Calculated properties

Zn2AuO3 (C2/m) by r2SCAN => E_f -1.1 eV atom⁻¹
Ba2InF7 (Pnma) by r2SCAN => D_calc 5.41 g/cc, energy relative to competing phases 34 meV per atom, cohesive energy (E_coh) 4.92 eV atom⁻¹